Calculated properties

Q: What does r2SCANh give for La16TbIr15O48 (P1)?
A: The formation energy is -2.34 eV/atom.

Q: What does r²SCAN give for Sn$_5$O$_6$ (C2/c)?
A: The formation energy is -1.48 eV/atom.

Task: estimate the r2SCAN+rVV10 result for Bi$_2$Sr$_5$Te$_2$ (Cmce).
Answer: formation energy -1.50 eV/atom

Task: estimate the r2SCAN+rVV10 result for Sn$_3$O$_2$F$_2$ (Cmc2$_1$).
Answer: formation energy -1.85 eV/atom

Task: estimate the r2SCAN+rVV10 result for ordered MgSn$_{0.25}$Ge$_{2.75}$Se$_6$ (P312).
Answer: formation energy -0.50 eV/atom

Q: What does r²SCAN give for SnSc$_{15}$YSi$_{15}$O$_{56}$ (P1)?
A: The formation energy is -3.32 eV/atom.

Q: What does r²SCAN give for Pt$_3$Mg$_2$Sc$_3$ (P6$_3$/mcm)?
A: The formation energy is -1.04 eV/atom.

Task: estimate the r²SCAN result for Zn$_2$CuPt (I4/mmm).
Answer: formation energy -0.40 eV/atom